Computed values

When the intermediate in the aqueous oxidation of the Si-As bond of SiH2(OH)-AsH2 (a cluster model of arsenic-doped silicon) by HO2⁻ (3 further explicit waters, etchant at 1 mol/L, multistep oxidation; at this point: adduct) is calculated with ωB97M-V/SMD//B3LYP-D4, the Wiberg bond order between the central Si and the leaving As is 0.68, the net atomic charge of the silicon centre from intrinsic atomic orbitals is 1.11 e and the q_IAO(leaving As) is -0.35 e.
We ran ωB97M-V/SMD//B3LYP-D4 on the second transition state in the aqueous cleavage of the Si-As bond of SiH2(OH)-AsH2 (a cluster model of arsenic-doped silicon) by HF (3 further explicit waters, etchant at 1 mol/L, associative path; at this point: Si-As breaks and 2 H transfers) and found that its Wiberg bond order between the central Si and the leaving As is 0.54, its net atomic charge of the silicon centre from intrinsic atomic orbitals is 1.25 e and its q_IAO(leaving As) is -0.16 e.